First-principles data

optB88-vdW//rev-vdW-DF2 gives the reaction Hf(N(CH3)2)2Cp(NH)* → Hf(N(CH3)2)2CpN* + H* on Hf/N-terminated HfN(100) (remark: the same calculation in rev-vdW-DF2 missed its lab check) a forward activation barrier from the adsorbed reactant of 2.19 eV. HSE06 ΔSCF on r2SCAN+rVV10 geometries predicts that an F atom (in ClF2; bonded to Cl) of reacted ClF3 (split into ClF2 (on O and Zn) and F (on Zn)) on bare wurtzite ZnO(10-10) surface (at a coverage of 0.75/nm²) (remark: not checked against measurements; other products may be lower; less sure, as electrons probably drifted into a level that the hole pulls down) has a F 1s BE shift from the 3-atom average of F bonded to Cl in gas-phase ClF3 of -2.69 eV. ωB97M(2) with measured sublimation enthalpies gives the reaction WH2Cp2(g) + 10 HCOOH(g) → W(s) + 20 CO(g) + 16 H2(g) (remark: the same calculation in ωB97M-V missed its lab check) a change in enthalpy on reaction, ΔH, at 298 K of 14.37 eV. optB86b-vdW on r2SCAN geometries gives In diffusing by the vacancy mechanism in Ti2N (dititanium nitride) (space group P42/mnm) (Ti sublattice, paired with V_Ti, rich limits at the elemental references or the onset of spontaneous vacancy formation, other compounds not considered) (remark: the same calculation in r2SCAN missed its lab check; diffusion in real samples may be far faster) a Q with thermal equilibrium vacancies (Ti-rich limit) of 5.10 eV and a Q with thermal equilibrium vacancies (N-rich limit) of 2.93 eV. ωB97M-V//ωB97X-D3(BJ) gives the gas-phase formation of SiBr3OC(CH3)(O) and HBr from SiBr4 and CH3C(O)OH by protonolysis (remark: this method missed its lab check on activation energies; part of the path wasn't followed, so the barrier may be higher) a ΔH‡(298 K) relative to separated reactants on the singlet surface of 53.0 kJ/mol. ωB97M-V//ωB97X-D3(BJ) predicts that the gas-phase ligand exchange MoO2I2 + Al(N(CH3)2)3 → MoO2(N(CH3)2)I + Al(N(CH3)2)2I (remark: not checked against measurements) has a TS enthalpy at 298 K relative to separated reactants (singlet pathway, step 1 of 2) of -49.6 kJ/mol. r2SCAN gives a Ga atom (bonded to 4 O; 1.71 Å from the defect) at an O vacancy (charge +2; the missing O was bonded to 3 Ga; nearest metals Ga at 1.7 Å, Ga at 1.9 Å, Ga at 2.5 Å, Ga at 3.3 Å and Zn at 3.3 Å) in amorphous Ga-Zn oxide (Ga:Zn = 2:1) (remark: not checked against measurements; a learned potential made the glass; includes a lasting rearrangement of the glass; without the cell's charged background, about 0.2 eV higher per unit of positive charge; with the core hole its sign may differ) a Ga 1s XPS binding energy shift (initial-state approximation) referenced to the mean of all Ga sites in the defect-free film of 0.08 eV and an initial-state gallium 1s core-electron binding energy minus that of the same atom without the defect of 0.21 eV. HSE06 gives Mg incorporated on the B sublattice adjacent to Mg incorporated on the B sublattice in cubic boron nitride (charge 0, spin 1, about C2v symmetry, nucleus: Mg with 4 N at 1.81 to 1.86 Å, part of the defect, 1.86 Å from the atom with the most spin, mean of 2 alike) (remark: probably depends on the cell's size) a ²⁵Mg nuclear quadrupole coupling constant of 13.6 MHz, a ηQ of 0.20, a N↑ − N↓ in the atom's Voronoi cell of 0.025 electrons, a s contribution to the site's PAW-sphere spin magnetisation of -0.004 electrons, a p-projected spin magnetization within the atom's PAW sphere of 0.014 electrons and a d-orbital spin population in the atom's PAW sphere of 0.013 electrons. HSE06 predicts that a Mg interstitial in luzonite AlGa3As4 (space group P-43m) (ordered alloy, chemical potentials referenced to the elemental phases) (remark: a lower state may be missing; not checked against measurements) has a defect formation energy at mid-gap of 1.31 eV, a preferred defect charge q with the electron chemical potential at mid-gap of 2 e and a formation energy (charge +2, Fermi level at VBM) of -0.36 eV. HSE06 on r2SCAN geometries predicts that P_Si substitutional defect at a 90° Shockley partial with Si core in SiC (carborundum) (space group F-43m) (Burgers vector 1/6⟨112⟩, line along ⟨110⟩, glide plane (111), core structure: glide set, with the double-period reconstruction, one defect per 12.3 Å of line) (remark: the same calculation in r2SCAN missed its lab check in Si) has a dislocation binding energy of the defect with charge +1, positive if attractive of 0.68 eV. HSE06 on r2SCAN geometries predicts that a Ga atom (bonded to 5 O; 3.00 Å from the defect) at interstitial H (charge -1; as H on metal; nearest metals Ga at 1.6 Å, Ga at 2.1 Å, In at 2.9 Å, Ga at 3.0 Å and Ga at 3.0 Å) in amorphous In-Ga mixed oxide with a molar In-to-Ga ratio of 1:5 (remark: such values missed their lab check; a learned potential made the glass; usually not the lowest form at this charge) has a NQCC C_Q for Ga-71 of -12.3 MHz. harmonic transition-state theory on r2SCAN+rVV10//rev-vdW-DF2 predicts that the dissociation of adsorbed SiH(CH3)3 into Si(CH3)3* and H* on Ir(111) bearing 1.9 hexafluoroacetylacetonate per nm² (1.61 nm² cell, hfac: hexafluoroacetylacetonate) (remark: the same calculation in rev-vdW-DF2 missed its lab check on clean surfaces' barriers; any barrier to entering the layer is left out; may be too fast, as any rise to the separated fragments isn't counted) has a log10 of the probability of reaction per impinging gas molecule at 300 °C, provided the layer does not block it of 0.0.